Calculated properties

According to rev-vdW-DF2, W3TiS6Te2 (Imm2) (remark: doubtful: it includes the strain energy of another functional's geometry) has a formation energy of -0.83 eV/atom. According to SevenNet-l3i5 (machine-learned potential), Ag2ZnO4 (Fd-3m) has a formation energy of -0.21 eV/atom.